Formula & Space group & Functional & Result \\
\hline
BaIn2BiSb & P-3m1 & r²SCAN+rVV10 & density 6.38 g cm⁻³; atomization energy per atom 3.16 eV per atom; density of states at the Fermi level 0.00 per eV per atom \\
Mg2Cr3VTe8 & R-3m, no. 166 & r²SCAN+rVV10 & density 5.45 g cm⁻³; energy above the convex hull of competing phases 49 meV per atom; atomization energy per atom 3.45 eV per atom; density of states at the Fermi level 0.45 per eV per atom \\
Ge3MoSe6 & P-1, no. 2 & r²SCAN+rVV10 & density 5.23 g cm⁻³; energy above the convex hull of competing phases 22 meV per atom; atomization energy per atom 3.83 eV per atom \\
CdInBiTe & Cmmm, no. 65 & r²SCAN+rVV10 & density 6.11 g cm⁻³; energy above the convex hull of competing phases 117 meV per atom; atomization energy per atom 2.42 eV per atom; density of states at the Fermi level 0.00 per eV per atom \\
MnCoGe2 & Pmn2_1, no. 31 & r2SCAN & density 7.64 g cm⁻³; energy above the convex hull of competing phases 126 meV per atom; atomization energy per atom 3.98 eV per atom; density of states at the Fermi level 0.43 per eV per atom \\
Sc2SiSe5 & Imm2 & r²SCAN+rVV10 & density 4.43 g cm⁻³; energy above the convex hull of competing phases 49 meV per atom; atomization energy per atom 4.72 eV per atom \\
AlCr7O12 & R-3 & r²SCAN+U & density 5.06 g cm⁻³; energy above the convex hull of competing phases 6 meV per atom \\
In7Si2 & R-3m, no. 166 & r2SCAN & density 5.91 g cm⁻³; energy above the convex hull of competing phases 180 meV per atom; atomization energy per atom 2.72 eV per atom; density of states at the Fermi level 0.39 per eV per atom \\